Computed values

formula & symmetry & system & method & remark & result & measured \\
\hline
hexagonal BaCuP & P6$_3$/mmc, hexagonal & - & GGA-PBEsol & - & lowest optical phonon at the zone centre (negative if imaginary) 72.59 cm⁻¹ & - \\
cubic Ta$_3$W$_5$ & Im$\bar{3}$m, cubic & - & r²SCAN & - & Poisson's ratio (Hill average) 0.343; longitudinal speed of sound in a polycrystal 4.695 km/s; transverse speed of sound in a polycrystal 2.294 km/s; elastic Debye temperature 300.8 K & - \\
orthorhombic BeMg$_4$Se$_3$Te$_2$ & Imm2, orthorhombic & - & HSE & - & computed smallest direct gap 2.811 eV & - \\
tetragonal Ba$_5$Au$_2$O$_8$ & I4/mmm, tetragonal & - & r²SCAN+rVV10 & - & electron effective mass 0.53 electron masses & - \\
monoclinic ordered Ba$_{0.5}$Sr$_{1.5}$MgAs$_2$ & Cm, monoclinic & uniaxial strain ε = +1.5% along [001] & PBEsol+D3(BJ) & - & computed smallest direct gap 0.859 eV & - \\
cubic Mg$_2$GeSe$_4$ & Fd$\bar{3}$m, cubic & under 1.5 GPa pressure & HSE12 & - & computed band gap 0.56 eV & Mg2GeSe4 (orthorhombic, Pnma) at ambient pressure: band gap = 2.02 eV (single crystal) \\
B2CSe & I-42d & - & DD-r²SCANH & - & computed band gap 1.72 eV & - \\
orthorhombic TaRh$_2$B$_4$ & Immm, orthorhombic & - & rVV10 & doubtful: it includes the strain energy of another functional's geometry & formation energy -0.42 eV per atom & - \\